Computed values

According to DFT-r2SCAN, monoclinic yttrium orthophosphate (P2$_1$/c, no. 14) (remark: with a line 96% as strong at 1002 cm⁻¹) has a wavenumber of the most intense infrared band in the 770–1250 cm⁻¹ region of 1034 cm-1.